Task: estimate the PBE+D3(BJ) result for MoSeTe (P3m1, #156) (-1.5% biaxial strain in the (0001) plane).
Answer: V/N 21.3 Å³ per atom